{"compound": "Ba2Ag2Al2GaSn3", "space_group": "C2", "method": "SevenNet-l3i5 (machine-learned potential)", "highest zone-centre vibration of the computed cell [cm⁻¹]": 186.2, "energy of mixing from BaAgAlGa2 and BaAgAlSn2 in the Imm2 structure [meV/atom]": -0.618}
{"compound": "CoAl3", "space_group": "P-3m1", "system": "neutral aluminum monovacancy (V(Al)) (3-fold site), Al-rich case, periodic cell with 36 atoms", "method": "GGA-PBEsol", "formation energy [eV]": 1.5}
{"compound": "Ti3Pt2Ga", "space_group": "P4/mmm", "system": "neutral gallium monovacancy (V(Ga)), 24-atom supercell, elemental reference states", "method": "MACE-MPA-0 (machine-learned potential)", "formation energy [eV]": 2.6}
{"compound": "Y6In2C", "space_group": "Fm-3m", "system": "silicon substitutional on carbon (Si(C)), 1 in every 4 substituted", "method": "SevenNet-l3i5 (machine-learned potential)", "substitution energy [eV]": 1.8}
{"compound": "Zr2TiSnS8", "space_group": "P2/m", "system": "nitrogen substitutional on sulfur (N(S)) (site 2 of 4), 1 in every 16 substituted", "method": "HSE06+D3(BJ)", "computed widest gap near the Fermi level [eV]": 0.406, "computed gap between filled and empty levels [eV]": 0.000}
{"compound": "ordered Hg0.2Zn0.8S0.8Se0.2", "space_group": "R3m", "system": "gallium substitutional on mercury (Ga(Hg)), 1 in every 4 substituted", "method": "HSE", "remark": "doubtful: the k-mesh, or the interpolation on it, may be too coarse", "computed widest gap near the Fermi level [eV]": 1.826, "net spin moment of the cell [μB]": 0.500, "largest spin moment on one atom [μB]": 0.098}
{"compound": "Ti4RuIr7Al4", "space_group": "Amm2", "system": "pair arrangement: intermediate", "method": "GGA-PBEsol", "density of states within about 0.4 eV of the Fermi level [states/eV per atom]": 0.302, "interaction energy of the pair (negative for attraction) [eV]": -0.042}
{"compound": "SrAl2Te4", "space_group": "Cccm", "system": "silicon substitutional on aluminum (Si(Al)), 1 in every 8 substituted", "method": "HSE", "computed widest gap near the Fermi level [eV]": 1.341, "computed gap between filled and empty levels [eV]": 0.000}